Q: What does r2SCAN give for WTiGeSi₃ (P4/mmm, no. 123)?
A: The enthalpy of formation is -0.28 eV/atom.

Q: What does PBEsol give for Sc₂InGaN₄ (Cmmm, no. 65)?
A: The lowest optical phonon frequency at Γ (imaginary shown as negative) is 90.74 1/cm.